We ran DFT-PBEsol on a random distribution of Ga on the Si sublattice of cubic cobalt disilicide (space group #225) (c = 2.9/100 per lattice site, or 4% relative to Si sites only) and found that its typical Ga–Ga nearest-neighbor distance is 4.12 Å, its typical d_NN(Ga→Co) is 2.37 Å, its typical d_NN(Ga→Si) is 2.67 Å, its typical Co–Co nearest-neighbor distance is 3.71 Å, its typical d_NN(Co→Si) is 2.30 Å and its typical Si–Si nearest-neighbor distance is 2.64 Å.